Simulation summary

Q: What does r2SCAN+rVV10 give for NH4MnF3 in P-4m2?
A: The maximum local magnetic moment is 4.15 μB, the J$_{s}$ is 0.00 T and the energy by which FM order is favored over the best competing order is -48 meV per magnetic atom.

Task: estimate the PBE result for Au4Zn in I4/m.
Answer: cell volume per atom 17.4 Å³/atom